Simulation summary

When the (100) surface of CrFe4 (Fmmm) is calculated with r2SCAN meta-GGA, the workfunction is 3.97 eV. We ran r2SCAN meta-GGA on an orthorhombic BTaW(111) slab (Fmmm, no. 69) and found that its workfunction is 3.78 eV. When the (210) surface of W4Mo (I4/m) is calculated with r2SCAN meta-GGA, the workfunction is 4.42 eV. We ran DFT (PBEsol) on an orthorhombic RuSb(001) slab (Pnma, no. 62) and found that its workfunction is 4.55 eV. When a monoclinic N6TiZr5(131) slab (C2/m, no. 12) is calculated with r2SCAN meta-GGA, the workfunction is 2.20 eV. When an orthorhombic BiCsKSn(111) slab (Pbcm, no. 57) is calculated with r2SCAN+rVV10, the workfunction is 2.31 eV. We ran r2SCAN meta-GGA on a hexagonal GeSb3Zr5(10-10) slab (P6_3/mcm, no. 193) and found that its workfunction is 4.13 eV. When an orthorhombic CSnTa3(010) slab (Cmcm, no. 63) is calculated with r2SCAN meta-GGA, the workfunction is 4.26 eV. When a rhombohedral Fe12Tc(10-10) slab (R-3, no. 148) is calculated with r2SCAN meta-GGA, the workfunction is 4.41 eV. We ran r2SCAN+rVV10 on an orthorhombic NbSi(010) slab (Cmcm, no. 63) and found that its workfunction is 4.62 eV. We ran r2SCAN meta-GGA on the (11-20) surface of Ta6MnAl6 (R-3m) and found that its workfunction is 4.41 eV. We ran r2SCAN+rVV10 on a cubic Au2InTh(211) slab (Fm-3m, no. 225) and found that its workfunction is 3.80 eV. When a C14 HoOs2(21-30) slab is calculated with r2SCAN meta-GGA, the workfunction is 3.65 eV. When the (111) surface of La3Ga (Pm-3m) is calculated with r2SCAN meta-GGA, the workfunction is 2.99 eV. When a tetragonal AgNiTi4(110) slab (P4/mmm, no. 123) (without spin polarization) is calculated with r2SCAN meta-GGA, the workfunction is 3.92 eV. When the (110) surface of Zr2RhAu3 (P4mm) is calculated with r2SCAN meta-GGA, the workfunction is 4.40 eV. When the (101) surface of YPtAl (Pnma) is calculated with r2SCAN meta-GGA, the workfunction is 3.09 eV. When a monoclinic MoNb5(110) slab (C2/m, no. 12) is calculated with r2SCAN meta-GGA, the workfunction is 3.78 eV. When a monoclinic IrMn3Sc2(100) slab (C2/m, no. 12) is calculated with r2SCAN meta-GGA, the workfunction is 3.62 eV. We ran r2SCAN meta-GGA on a rhombohedral Fe7Mn6(20-25) slab (R-3m, no. 166) and found that its workfunction is 4.04 eV. When a face-centered cubic Tb(110) slab is calculated with r2SCAN meta-GGA, the workfunction is 3.20 eV. Measurements on Tb (P63/mmc) find a work function of 3 eV (photoemission). When a hexagonal FeN3Sr3(10-12) slab (P6_3/m, no. 176) is calculated with r2SCAN meta-GGA, the workfunction is 2.22 eV. We ran r2SCAN meta-GGA on a hexagonal Al2MnSi(0001) slab (P6_3/mmc, no. 194) and found that its workfunction is 3.70 eV. When the (010) surface of Th5AsS4 (Immm) is calculated with DFT (PBEsol), the workfunction is 2.46 eV.